First-principles data

At the PBE0-D3(BJ)/SMD//B3LYP-D4 level, aqueous-phase Si–N bond breaking by H2SO4 in silicon nitride modeled by the Si(NHSiH3)2(OH)-NHSiH3 cluster (associative mechanism, not the lowest pathway located, 3 additional explicit waters, preformed etchant complex at 1 mol/L) (remark: this method missed its lab check; ωB97M-V's Si-N barriers are far below those from measured etch rates) shows an activation free energy at 25 °C (largest rise from the reactants or any earlier minimum) of 30.6 kJ mol⁻¹.
At the transition-state theory on PBE0-D3(BJ)//ωB97M-V level, the gas-phase reaction Mo(O)Et4 → Mo(O)HEt3 + C2H4 (remark: not checked against measurements) shows a log10 of the high-pressure-limit unimolecular rate constant k∞ in s⁻¹ at 200 °C of 1.2, a log10 of the high-pressure-limit unimolecular rate constant k∞ in s⁻¹ at 300 °C of 3.2 and a log10 of the high-pressure-limit unimolecular rate constant k∞ in s⁻¹ at 400 °C of 4.6.
At the harmonic transition-state theory on rev-vdW-DF2 level, SiH3SiHSiH3* dissociation into SiH3SiH* and SiH3* on the Co/Si-terminated CoSi2(110) surface (remark: this method missed its lab check on barriers; the barrier may be far too high, as the path may not begin at the reactant's lowest pose; no saddle, as the path falls straight to the products) shows a log₁₀(k_−1/s⁻¹), reverse step, per site with θ = 1 for each reacting adsorbate, T = 300 °C of 3.5.
At the HSE06-D3(BJ) on r2SCAN+rVV10 geometries level, one H2 molecule on a suspended pristine bilayer of hexagonal SiO2 (physically adsorbed) shows a calculated Eg at Γ (84-atom periodic sheet) of 7.35 eV.
According to rev-vdW-DF2, the band of the bend of GeH bonded to three Si (mixed with the bend of GeH bonded to two Ge and Si; 2 modes per cell) on Si0.5Ge0.5(100), with OH on each dimer's Si and H on its Ge, on alternate sides of the row (supercell cross-section 1.2 nm²) (remark: one random arrangement of the alloy) has an intensity-weighted band center in the harmonic approximation of 536 cm^-1.
According to rev-vdW-DF2//r2SCAN+rVV10, the reaction O-H* + Ru(EtCp)2 → O-Ru(EtCp)* + EtCpH (Ru(EtCp)2 = bis(ethylcyclopentadienyl)ruthenium) at a full inhibitor layer of aniline (bound by aniline + OH* → C6H6N* + H2O; 2.7 per nm²), less one molecule per cell, on amorphous TiO2 with 4.1 OH/nm² (simulation cell cross-section 1.46 nm²) (remark: not checked against measurements; an unconfirmed saddle; one patch of a glass that a learned potential made) has a ΔE‡ relative to the separated reactants of 0.94 eV, a ΔE‡ (from the adsorbed state) of 1.94 eV and an inhibitor-induced shift in transition-state energy (inhibited minus uninhibited surface, each at its best site) of 0.48 eV.
According to DFT-HSE06, O2 on Se's site in free-standing monolayer 1T-PtSe2 has a most stable charge state for EF at midgap of 0.00 e and an exclusively stable charge state of 0.00 e.
At the BEEF-vdW on rev-vdW-DF2 geometries level, an ordered monolayer of the thiol C6H5F9S (R-SH → RS* + ½ H2, R = 1H,1H,2H,2H-perfluorohexyl) on bare Cu(111) (remark: this kind of calculation missed its lab check; without the metal adatoms that real thiolates bind) shows a grafting density σ with minimum energy per molecule (σ = 2.6, 3.04 or 3.64) of 3.04 molecules/nm².
At the HISS + one-dimensional multiphonon theory with HSE06 coupling level, interstitial B in monoclinic HfO2 (P21/c) (net spin 1 μB at charge -2 and 0 μB at charge -3, in a metastable form at charge -3) (remark: one charge is never the lowest (negative U); such values missed their lab check badly, and real capture can be far faster) shows a direct non-radiative multiphonon capture cross-section for electrons at 300 K, defect initially in charge state -2 of 7.2e-19 cm².
According to binary-encounter-Bethe (BEB) theory on Hartree-Fock orbitals with an ωB97M-V threshold, gaseous SnMe3(NMe2) (name: (dimethylamido)trimethyltin) (remark: not checked against measurements) has a σ_ion (total, electron impact, 50 eV) of 19.8 Å², a σ_ion (total, electron impact, 70 eV) of 20.8 Å², a σ_ion (total, electron impact, 100 eV) of 20.0 Å², a σ_ion (total, electron impact, 200 eV) of 15.6 Å², a σ_ion (total, electron impact, 500 eV) of 9.03 Å² and a σ_ion (total, electron impact, 1000 eV) of 5.43 Å².
According to rev-vdW-DF2, a 3-atom Au cluster on bare GaN(10-10) (lowest form found, unreacted with the surface) (remark: the same calculation in r2SCAN+rVV10 missed its lab check; the flat form isn't level) has an energy per atom to break the cluster up completely into isolated adatoms on the surface of 0.62 eV, a detachment energy of one atom to an isolated adatom of 0.60 eV, an energy per atom above the bulk-metal reference of 0.76 eV and an Eb/n relative to isolated gas-phase atoms (positive = bound) of 2.61 eV.
According to DFT-r2SCAN, an O atom (bonded to 2 Ga and 1 Zn; 3.09 Å from the defect) at an O vacancy holding one H (charge +1; as H on metal; the missing O was bonded to 1 In and 2 Ga; nearest metals Ga at 1.7 Å, In at 2.2 Å, Ga at 2.5 Å, Zn at 3.0 Å and Ga at 3.5 Å) in low-density a-InGaZnO4 model with ρ = 5.53 g·cm⁻³ (remark: such values missed their lab check; a learned potential made the glass) has a ¹⁷O quadrupolar coupling constant C_Q of 5.19 MHz and a ηQ of 0.76.